formula & symmetry & method & electron-phonon coupling λ \\
\hline
NiCaN & P4$_2$/mmc & linear response in PBEsol & 0.07 \\
Ti$_4$Co$_2$N$_3$ & P4/mmm & linear response in PBEsol & 0.50 \\
CoSi$_2$P$_3$ & Imm2 & linear response in PBEsol & 0.51 \\
L12 Ni3Ge & Pm-3m & linear response in PBEsol & 0.11 \\